Calculated properties

With DFT-r2SCAN, we obtain for ThNb₃O₉ (P2₁/m) a calculated whole band gap of the insulating spin of 3.70 eV.